{"compound": "MgO", "space_group": "Fm-3m", "system": "Cu on Mg's site, charge 0, spin 1/2, about D4h symmetry, nucleus: Mg with 6 O at 2.09 to 2.17 Å, 4.2 Å from the atom with the most spin, mean of 2 alike", "method": "HSE06", "remark": "the isotropic part lacks core polarization", "²⁵Mg Fermi contact term a_iso [MHz]": -1.37, "b(²⁵Mg) = (A∥ − a)/2 [MHz]": -0.25}